DFT results

| Crystal | Case | Functional | Remark | Quadrupole coupling C_Q of ¹⁷O [MHz] | Field-gradient asymmetry η |
|---|---|---|---|---|---|
| amorphous InGaZnO4 of low density (4.75 g/cm³) | O atom (bonded to 2 In, 1 Ga and 1 Zn; 2.85 Å from the defect) at an O vacancy (charge 0; the missing O was bonded to 2 In, 1 Ga and 1 Zn; nearest metals Zn at 1.8 Å, Ga at 1.9 Å, In at 2.6 Å, In at 2.6 Å and Ga at 3.3 Å) | r2SCAN meta-GGA | such values missed their lab check; a learned potential made the glass | 2.91 | 0.71 |